## Si(100)-(2×1) with 0.5 ML OH and 0.5 ML H (one of each on every dimer, OH all on one side of the row), band of the antisymmetric C-H stretch of CH3 bonded to N (the lower in wavenumber of 2 such; 4 modes per cell) at the reacting site after the step O-H* + Hf(NEtMe)4 → O-Hf(NEtMe)3* + HNEtMe, A_cell = 1.2 nm²
r²SCAN+rVV10 results
remark: not checked against measurements; this method's intensities are noisy on Si and Ge, and weak ones by twofold or more; the product may have lower forms
infrared band strength per cell for out-of-plane polarisation: 26 km/mol

## α-cristobalite SiO2(101) surface with 4.9 single silanol groups per nm², band of the bend of CH bonded to two C and Ru (mixed with the C-C stretch of CH bonded to two C and Ru; the 4th highest in wavenumber of 5 such; 2 modes per cell) at the reacting site after the step O-H* + Ru(EtCp)(dmpd) → O-Ru(EtCp)* + Hdmpd (dmpd = 2,4-dimethylpentadienyl), A_cell = 1.6 nm²
PBEsol results
remark: not checked against measurements; the product may have lower forms; rough, from few k-points
in-plane IR intensity per cell (x + y): 35 km/mol